DFT results

crystal  symmetry  theory  remark  formation energy per atom [eV per atom]  experiment
Mo5RuGe2  P-4m2  DFT-PBEsol  -  -0.12  -
Ag2CdBr2I2  P1  r2SCAN+SOC  -  -0.69  -
Co3Pt  P-6m2  SevenNet-0 (machine-learned potential)  -  0.01  -
TlGaF6  R-3  RPA@r2SCAN  -  -2.32  -
AgCu4NiAl2  Pm  SCAN  doubtful: it includes the strain energy of another functional's geometry  -0.22  -
CuGa3  P4_2/mnm  hybrid DFT (HSE06)  -  0.08  -
PbCaSn2O6  P4/mmm  DFT-PBEsol  -  -1.82  -
YbAg2P2  P-3m1  MACE-MPA-0 (machine-learned potential)  -  -0.35  -
SnGe8C7  P3m1  hybrid DFT (HSE06)  doubtful: it includes the strain energy of another functional's geometry  0.79  -
Ge3Si8C  P3m1  r2SCAN+rVV10  doubtful: it includes the strain energy of another functional's geometry  0.22  -
NbC  F-43m  RPA@r2SCAN  -  0.02  NbC (NaCl type, Fm-3m): formation enthalpy -139.8 kJ/mol, or -0.7245 eV/atom
CoNi3GeSi3  R3  r2SCAN+rVV10  -  -0.33  -
V4Re3  R-3m  MACE-MPA-0 (machine-learned potential)  -  -0.35  -
PtNiAl2  I-4m2  RPA@r2SCAN  -  -0.76  -
WMoIr2Ru4  Amm2  optB88-vdW  doubtful: it includes the strain energy of another functional's geometry  -0.20  -
Ru2N  I4_1/amd  PET-OMat-S (machine-learned potential)  -  0.43  -